| Formula | System | Functional | Remark | Change in the ideal tensile strength from the perfect crystal's (that being pulled the same way in its smallest cell) [%] |
|---|---|---|---|---|
| Σ13 (431)[-111] symmetric tilt grain boundary in bcc Mo | uniaxial tension normal to the boundary at 0 K, in-plane lattice fixed, 40-site bicrystal, narrowest width 2.7 Å, boundary spacing 13 Å | RPBE | not checked against measurements | -33.8 |